DFT-r2SCAN predicts that La2O2(O2) (space group C2/m) (at 300 K) has a percentage share of four-phonon interactions in the scattering of heat-conducting phonons of 12.

r²SCAN+U+rVV10 predicts that CoS₂O₆F₂ (space group P3̄) (for T = 300 K) has a percentage share of four-phonon interactions in the scattering of heat-conducting phonons of 10 and a Wigner coherence term as a percentage of total κL of 8.

DFT-r2SCAN gives Sr6(BP4O16)(PO4) (space group I-4c2) (at 300 K) a percentage share of four-phonon interactions in the scattering of heat-conducting phonons of 20.

DFT-r2SCAN predicts that delta-AlO₃H₃ (for T = 300 K) has a percentage share of four-phonon interactions in the scattering of heat-conducting phonons of 5 and a Wigner coherence term as a percentage of total κL of 3.

DFT-r2SCAN predicts that Na2BO2(OH) (space group Pnma) (at 300 K) has a percentage share of four-phonon interactions in the scattering of heat-conducting phonons of 13 and a Wigner coherence term as a percentage of total κL of 28.

DFT-r2SCAN gives NbLuO₄ (space group C2/m) (for T = 300 K) a percentage share of four-phonon interactions in the scattering of heat-conducting phonons of 14 and a Wigner coherence term as a percentage of total κL of 8.

DFT-r2SCAN predicts that β-V₂Cu₂O₇ (space group C2/c) (for T = 300 K) has a percentage share of four-phonon interactions in the scattering of heat-conducting phonons of 15 and a Wigner coherence term as a percentage of total κL of 20.

DFT-r2SCAN predicts that MgBaP₂O₇ (space group P2₁/c) (for T = 300 K) has a percentage share of four-phonon interactions in the scattering of heat-conducting phonons of 10 and a Wigner coherence term as a percentage of total κL of 28.

DFT-r2SCAN gives Mg₂BaSi₂O₇ (space group C2/c) (for T = 300 K) a percentage share of four-phonon interactions in the scattering of heat-conducting phonons of 24.